Simulation summary

TaNBr3* on the N-terminated ε-TaN(10-11) surface by rev-vdW-DF2 -> smallest bond length between Ta of the adsorbate and N of the surface 2.02 Å, nearest-neighbour distance from adsorbate Ta to surface Ta 2.93 Å, smallest bond length between Br of the adsorbate and Ta of the surface 2.69 Å, smallest bond length between N of the adsorbate and Ta of the surface 2.10 Å, maximum Ta–Br bond distance in the adsorbate 2.84 Å, adsorbate Ta–N bond length 1.85 Å
TaF5 adsorbed on β-Si3N4(0001) with 6.0 NH2 and 6.0 NH per nm², coverage 0.67 per nm², intact by r²SCAN+rVV10 -> shortest Ta_ads–N_surf bond distance 2.23 Å, closest H···F hydrogen-bonding contact, surface N-H as donor 2.11 Å, largest Ta-F bond length change, adsorbed minus free molecule 0.051 Å